First-principles data

r2SCAN meta-GGA gives BSO₄F [#143] an εs of 3.9.

HSE06+D3 predicts that WSe₂ [#194] has an εs of 12.4. Measurements on WSe2 (P63/mmc) find a static permittivity of 16 (in the basal plane).

B3LYP gives Li₂AlBTe₄ [#82] an εs of 8.0.

r2SCAN meta-GGA gives MnSiP₅ [#2] an εs of 23.2.